Calculated properties

When MgHfBi [Fmmm, #69] is calculated with LAK, the density of states within about 0.4 eV of the Fermi level is 0.424 states/eV per atom.
We ran r2SCAN on nickel replacing niobium (12-fold site) in Nb₂B₃ [Cmcm, #63] (12.5% Ni) and found that its density of states within about 0.4 eV of the Fermi level is 0.278 states/eV per atom.
We ran HSEsol on Zr4InC2Se [P-6m2] and found that its density of states within about 0.4 eV of the Fermi level is 0.188 states/eV per atom.
When hafnium replacing tantalum (site 1 of 2) in Ti₂TaNbC₂ [P3m1, #156] (25% Hf) is calculated with r2SCAN+D3(BJ)+SOC, the density of states within about 0.4 eV of the Fermi level is 0.692 states/eV per atom.